First-principles data

HSE06 run on C_O defect near the interface between amorphous HfO2 and the amorphous In3GaZn2O8 beneath it, 2.5 Å into the amorphous In3GaZn2O8 from interface 1 (remark: one site in one model; one charge is only metastable; includes a wider rearrangement of the stack; its depth differs with its charge; this method missed its lab check) finished: thermodynamic transition level ε(+4/+3) relative to the valence band maximum of amorphous In3GaZn2O8 = 3.32 eV, thermodynamic transition level ε(+2/+1) relative to the valence band maximum of amorphous In3GaZn2O8 = 3.47 eV